Calculated properties

DFT (PBEsol) gives a La-for-Y substitution (La_Y) in YTaN2 (space group Pnma, orthorhombic) (sublattice concentration 1/8) a substitution energy of 1.02 eV.

HSE06 hybrid DFT gives GeO2 (space group Ama2, orthorhombic) a lattice constant a of 8.648 Å, a lattice constant b of 9.063 Å and a lattice constant c of 5.138 Å.

HSE06 hybrid DFT predicts that V3PdCu (110) (space group I4mm, tetragonal) (8.5 Å slab) has a density of states within about 0.2 eV of the Fermi level of 0.604 states/eV per atom.

r2SCAN meta-GGA predicts that the (10-11) surface of Nb3N2 (space group R-3c) (8.7 Å film) has a surface energy of 2.47 J/m2.

HISS predicts that neutral interstitial C (C_i) in Ru2CoAl3 (space group P4/nmm, tetragonal) (24-atom supercell) has a density of states within about 0.4 eV of the Fermi level of 0.203 states/eV per atom.

HSE06 hybrid DFT predicts that the (11-20) surface of SrPtWO6 (space group P312) (7.9 Å film) (remark: doubtful: a missing or small moment may come from starting with too little spin, or none) has a calculated band gap of 1.61 eV.

SG4 gives the (10-10) surface of MgScGa (space group P-62m) (12.0 Å film) (remark: doubtful: it includes the strain energy of another functional's geometry) a surface energy of 1.54 J/m2.

DFT (PBEsol) gives AcBr2I (001) (space group Cmcm, orthorhombic) (9.5 Å slab) an ionization energy of 6.62 eV.

DFT (PBEsol) predicts that Mn2Pd6Ag (space group C2/m, monoclinic) (remark: not the ground state) has a lowest optical phonon at the zone centre (negative if imaginary) of 73.21 cm⁻¹.

DFT (PBEsol) predicts that a neutral S vacancy defect (Vac_S) (site 1 of 5) in a sheet of Ta2Mo3S10 (30-atom supercell) (remark: doubtful: it relaxed to a cell whose proportions differ from the given one's by over 8%) has a work function of 5.75 eV.

r²SCAN+D3(BJ) predicts that ZrH2S2 (space group C2/m, monoclinic) (remark: doubtful) has a volume of 19.4 Å³/atom.

DFT-LDA predicts that a neutral Al vacancy defect (Vac_Al) (next to 1 P and 3 Sb) in GaAl4PSb4 (space group Cm, monoclinic) (30-atom supercell) has a calculated gap between filled and empty levels of 0.000 eV.

DFT (PBEsol) predicts that YScAu2Ge2 (11-20) (space group P3m1, trigonal) (4.4 Å slab) has a density of states within about 0.2 eV of the Fermi level of 0.445 states/eV per atom.

r2SCAN meta-GGA gives PdPt2Si2 (space group P4/mbm, tetragonal) an elastic constant C33 of 237.7 GPa, an elastic constant C44 of 41.55 GPa, a Poisson's ratio (Hill average) of 0.405, a longitudinal speed of sound in a polycrystal of 4.559 km/s, a transverse speed of sound in a polycrystal of 1.819 km/s and an elastic Debye temperature of 252.4 K.

PBEsol+DMFT predicts that a Si-for-Ga substitution (Si_Ga) (14-fold site) in MgRu4FeGa2 (space group P4/mmm, tetragonal) (sublattice concentration 1/8) (remark: not the ground state) has a largest lasting moment of a d shell in the paramagnet of 2.351 μB and a largest instantaneous moment of a d shell of 2.650 μB.

B3LYP predicts that Rb4SeTe (space group R-3m, rhombohedral) has a calculated widest gap near the Fermi level of 2.893 eV and a calculated gap between filled and empty levels of 2.893 eV.

r2SCAN meta-GGA predicts that MoZn3 (0001) (space group P63/mmc, hexagonal) (11.1 Å slab) has a surface energy of 1.84 J/m2.

MACE-MPA-0 (machine-learned potential) predicts that an In-for-Sn substitution (In_Sn) (site 2 of 3) in ZrMn6Sn6 (space group P6/mmm, hexagonal) (sublattice concentration 1/18) has a substitution energy of 0.38 eV.

r2SCAN meta-GGA gives a Ti-for-Mn substitution (Ti_Mn) in Li2MnBr5 (space group Cm, monoclinic) (sublattice concentration 1/4) a substitution energy of -2.09 eV.

DFT (PBEsol) gives Cd4SnSe5 (100) (space group I4/mmm, tetragonal) (6.0 Å slab) a work function of 4.65 eV.

mBEEF gives V3Ru (110) (space group Fm-3m, cubic) (10.4 Å slab) (remark: doubtful: it includes the strain energy of another functional's geometry) a surface energy of 2.95 J/m2.

r2SCAN meta-GGA predicts that SnGe15 (space group Cm, monoclinic) has a lattice constant a of 7.027 Å, a lattice constant b of 4.057 Å and a lattice constant c of 26.59 Å.

DFT (PBEsol) gives the (100) surface of Ru3CoAl4 (space group I4/mmm) (6.2 Å film) a work function of 4.84 eV.

v2-sregTM predicts that Mg2Cd8S6TeSe3 (space group Pm) has a calculated band gap of 1.01 eV.

r2SCAN meta-GGA predicts that a Pd-for-Cu substitution (Pd_Cu) (site 3 of 3) in Sr2Cu4Ga3Sn (space group P-4m2, tetragonal) (6.25% Pd doping) has a lattice constant a of 4.366 Å, a lattice constant c of 10.29 Å, a mean distance from the doped site to its 5 nearest neighbours of 2.642 Å and a change in volume per atom of 0.345 %.

HSE12 gives the (001) surface of Sn2HgBi2 (space group P-1) (5.7 Å film) (remark: doubtful) a density of states within about 0.2 eV of the Fermi level of 0.455 states/eV per atom.

HSE06 hybrid DFT gives a Zn-for-Ga substitution (Zn_Ga) (site 2 of 5) in InGa5N5As (space group Cm, monoclinic) (sublattice concentration 1/15) (remark: doubtful: it includes the strain energy of another functional's geometry) a substitution energy of 0.36 eV.

DFT (PBEsol) gives a Ga-for-Zn substitution (Ga_Zn) (site 2 of 2) in MgSnZn2O4 (space group Cm, monoclinic) (sublattice concentration 1/8) a lattice constant a of 13.09 Å, a lattice constant b of 3.261 Å, a lattice constant c of 5.550 Å, a mean distance from the doped site to its 4 nearest neighbours of 1.878 Å and a change in volume per atom of 9.007 %.

r2SCAN meta-GGA predicts that Pd7InSb2As2 (space group C2/m, monoclinic) has a volume of 19.4 Å³/atom.

DFT (PBEsol) predicts that a Cl-for-B substitution (Cl_B) in BaIr2B2 (space group I4/mmm, tetragonal) (sublattice concentration 1/10) has a density of states within about 0.4 eV of the Fermi level of 0.324 states/eV per atom.

HSE06 hybrid DFT gives an I-for-Se substitution (I_Se) (5-fold site) in Pd3Se4 (space group P-1, triclinic) (sublattice concentration 1/20) a density of states within about 0.4 eV of the Fermi level of 0.379 states/eV per atom.

DSH predicts that an Y-for-Sr substitution (Y_Sr) (6-fold site) in Sr2MoO5 (space group C2/m, monoclinic) (sublattice concentration 1/8) (remark: doubtful) has a calculated widest gap near the Fermi level of 4.092 eV.